First-principles data

[HSE06] V4Se3S (P-6m2): calculated smallest valence-to-conduction band separation at the same k-point = 2.77 eV, calculated E_gap with SO coupling = 2.43 eV
[HSE06] ullmannite-type IrBiSe: calculated smallest valence-to-conduction band separation at the same k-point = 1.62 eV